We ran r2SCAN on Y3HfInAlSi4 (Pm) and found that its shear modulus is 53 GPa and its elastic modulus (E) is 134 GPa.
When CoGeNb2O8 (C2/m) is calculated with HSE06, on the structure from r2SCAN+U, the electronic contribution to the dielectric constant is 4.94.
In the lab, BaSnO3 (Pm-3m) shows a thermal conductivity of 9.7 W/(m K) (cubic, ceramic, 298 K, about 95% dense, laser flash). We ran Boltzmann equation in the hybrid HSE06 on cubic BaSnO3 (temperature: 300) and found that its directionally averaged HSE06 κL at 300 K is 8 W/mK, its lowest principal lattice thermal conductivity (LTC) at 300 K from an HSE06 phonon BTE calculation is 8.01 W/mK, its highest-to-lowest directional ratio of lattice thermal conductivity κl at 300 K obtained by solving the BTE with HSE06 is 1.00, its mean frequency-normalised phonon linewidth at 300 K from HSE06 Boltzmann transport is 2.39 % and its relative weight of the Wigner coherence term in κ_lat at 300 K (BTE with the HSE06 hybrid functional) is 3.64 %.
We ran r2SCAN on LaBiMgSiO6 (R3, no. 146) and found that its bulk modulus is 155 GPa.
We ran r2SCAN on Sr2VWO6 (P4/mmm, no. 123) and found that its maximum on-site magnetic moment is 1.35 Bohr magnetons, its spontaneous magnetization is 0.01 T, its spin polarization ratio at the Fermi energy (absolute value) is 22 % and its lowest energy among non-FM spin configurations, referenced to FM is -77 meV per magnetic atom.
We ran HSE06 on Cs4SiTe4 (P-43n, no. 218) and found that its theoretical VBM–CBM gap is 2.8 eV.
We ran r2SCAN on Si2Se3 (P-31m, no. 162) and found that its theoretical Eg^dir is 2.89 eV.
When Cu2MgIn2S5 (Cm, no. 8) is calculated with derived from AMSET without the carriers' screening of phonons (r2SCAN's bands fitted to HSE06's, with spin-orbit coupling), and from the phonons' Boltzmann equation (r2SCAN), the figure of merit zT at 600 K and optimal electron doping, with κl scaled from its 300 K value is 0.12.
When 1T-SiTe2 (P-3m1) is calculated with r2SCAN, the median-to-maximum ratio of the plasma frequencies along the three principal axes is 1, the solar absorptance of a flat surface is 59 %, the visible light transmission (VLT) at 10 nm film thickness is 41 %, the localised surface plasmon Q factor (−ε1/ε2) for 633 nm light is 0.00, the reflectivity R(λ = 633 nm) is 43 % and the ΔR between polarizations at 633 nm is 11 points.
When CuCoO2 (P42/mmc) is calculated with r2SCAN+U, the formation enthalpy is -1.0 eV atom⁻¹.
When NF3 (P63mc) is calculated with r2SCAN, the crystal density is 1.96 g/cc, the energy above the lowest-energy combination of other phases is -485 meV per atom and the cohesive energy Ec is 2.38 eV atom⁻¹.
When AgCuSb2Se4 (P2_1/m, no. 11) is calculated with MPB, on r2SCAN with the gap of HSE06, the minimum pitch between two waveguides at 1550 nm is 890 nm.
When BaMg3AgIn (P-6m2, no. 187) (spin-orbit: if heavy) is calculated with phonons alone in r2SCAN, at 300 K, the intrinsic (phonon-limited) resistivity ρe-ph at T = 300 K (r²SCAN plus SOC correction, if any) is 27.82 μΩ-cm and the r2SCAN electron mean free path at 300 K, including any spin-orbit correction is 6.5 nm.
When CaNb2CN2 (P63/mmc) is calculated with r2SCAN, the crystal density is 6.22 g/cc, the energy above the lowest-energy combination of other phases is 1 meV per atom, the cohesive energy Ec is 6.50 eV atom⁻¹ and the Fermi-level density of states is 0.18 per eV per atom.
We ran r2SCAN+rVV10 on chalcopyrite NaPN2 (I-42d) and found that its formation enthalpy is -0.9 eV atom⁻¹.
When HgW6O18 (P6, no. 168) is calculated with HSE06, the theoretical Eg^dir is 1.32 eV, the crystal density is 7.68 g/cc and the energy above the lowest-energy combination of other phases is 30 meV per atom.
When Li2Ca3O4 (R-3m, no. 166) is calculated with HSE06, the net magnetic moment μ is 0.0 μ_B/atom.
When SrIr2Ge2 (I4/mmm, no. 139) is calculated with r2SCAN+rVV10, the net magnetic moment μ is 0.0 μ_B/atom.
We ran PBEsol on In8AsO8 (Fm-3m, no. 225) and found that its atomic volume is 17 Å3/atom.
When CdSn2I6 (C2/m) is calculated with r2SCAN+rVV10, the bulk modulus is 16 GPa.
We ran PBEsol on Dy2HfRu3 (P4/mmm, no. 123) (remark: 4f moments left out) and found that its net magnetic moment μ is 0.0 μ_B/atom.
We ran r2SCAN on NaIrO2 (R-3m, no. 166) and found that its atomic volume is 11 Å3/atom.
We ran r2SCAN on a (10-10) slab of Ca5MgZn8O2N8 (P6_3mc, no. 186) and found that its specific surface energy is 2.0 J/m2.
We ran r2SCANh on Cs4NaLu3Ta2O12 (P2_12_12, no. 18) and found that its total (electronic + ionic) dielectric constant is 18.
When PtPS (Pbcn, no. 60) is calculated with r2SCAN, the formation enthalpy is -0.6 eV atom⁻¹.
When LiAl2F7 (C2/c) is calculated with DD-RSH-CAM, the theoretical VBM–CBM gap is 14.8 eV.
When WMoTc2 (Fm-3m, no. 225) is calculated with r2SCAN, the bulk modulus is 308 GPa.
We ran r2SCAN+U on Er2Mo2O7 (P2_1, no. 4) (remark: 4f moments left out; the magnetic order is undecided) and found that its net magnetic moment μ is 0.4 μ_B/atom.
When Ba6Bi7O21 (R-3, no. 148) is calculated with r2SCAN, the ΔR between polarizations at 633 nm is 1 points, the average interband ε2 from 800 to 2500 nm is 2.7, the spectrally averaged (700–1350 nm) volume-normalised absorption of a small nanosphere in water is 37.3 μm² per μm³ and the spectrally averaged (400–700 nm) volume-normalised absorption of a small nanosphere in water is 8.5 μm² per μm³.
We ran Meep, on r2SCAN+rVV10 on Ta2ReMn (Fm-3m, no. 225) and found that its wire grid polarizer contrast ratio at 365 nm is 41.9 dB and its transmission of the wire grid at 365 nm is 64 %.
We ran r2SCAN on PbCdF6 (R-3, no. 148) and found that its crystal density is 5.77 g/cc, its energy above the lowest-energy combination of other phases is -21 meV per atom and its cohesive energy Ec is 3.39 eV atom⁻¹.
We ran r2SCAN on Ca2Th3BAs3 (P6_3/mcm, no. 193) and found that its crystal density is 7.65 g/cc, its cohesive energy Ec is 5.13 eV atom⁻¹ and its Fermi-level density of states is 0.776 per eV per atom.